Calculated properties

[DFT-r2SCAN] Pt2TiSn [Cmcm]: abs. cross section per particle volume (small sphere in water, 400–700 nm) = 11 μm²/μm³, abs. cross section per particle volume (small sphere in water, 700–1350 nm) = 4.2 μm²/μm³
[DFT-r2SCAN] monoclinic Sc6Ge2SiSe3 [C2/m]: number of electrons in occupied 3p states per Si atom = 3.4, Si 3p-band center vs. EF (occupied states) = -1.67 eV, number of electrons in occupied 4p states per Se atom = 4.8, Se 4p-band center vs. EF (occupied states) = -4.19 eV
[r2SCAN+U] monoclinic Mn11Fe(PO4)12 [Pm]: heat of formation = -2.31 eV atom⁻¹
[DFT-r2SCAN] orthorhombic Ac2SnS5 [Pbam]: number of electrons in occupied 6d states per Ac atom = 1.8, number of electrons in occupied 5f states per Ac atom = 0.4, Ac 5f-band center vs. VBM (occupied states) = -2.59 eV, number of electrons in occupied 5s states per Sn atom = 1.2, Sn 5s-band center vs. VBM (occupied states) = -7.84 eV, number of electrons in occupied 5p states per Sn atom = 1.9
[DFT-HSE06] orthorhombic Li5MnH8 [Cmmm]: computed bandgap energy = 2.85 eV
[DFT-r2SCAN] tetragonal CaCoGa6 [P4/mmm]: abs. cross section per particle volume (small sphere in water, 400–700 nm) = 12 μm²/μm³, abs. cross section per particle volume (small sphere in water, 700–1350 nm) = 6.6 μm²/μm³
[DFT-r2SCAN] orthorhombic TiRuGe [Ima2]: (ρλ)_max (worst transport axis) = 85.7 ×10⁻¹⁶ Ω m²
[r2SCAN+rVV10] BaCu [R-3m]: ε″ (interband, 3 eV) = 6.0, ε″ (interband, 5 eV) = 2.0
[r2SCAN+rVV10] monoclinic Nb2PtS6 [C2/m]: DOS at the Fermi level = 0.13 per eV per atom
[r2SCAN+rVV10] monoclinic Sr8P5 [C2/m]: Drude plasma energy ħΩ_p = 0.90 eV, rms band velocity at the Fermi level = 2.85 ×10⁵ m/s, interconnect figure of merit ρλ = 189 ×10⁻¹⁶ Ω m², min. plasma freq. = 0.75 eV, ħω_p (max) = 1.04 eV, product of bulk resistivity and mean free path (ρ0λ) along the optimal axis = 144 ×10⁻¹⁶ Ω m²
[DFT-r2SCAN] orthorhombic YMg2Ir [Pnma]: heat of formation = -0.52 eV atom⁻¹
[DFT-r2SCAN] triclinic Sr2P2TeO9 [P-1]: dE_g/dP = 8.9 meV/GPa, computed change in band gap per unit volumetric strain = -0.52 eV, computed slope of the minimum direct gap vs. ln(V/V0) = -0.52 eV, bulk modulus B = 57.6 GPa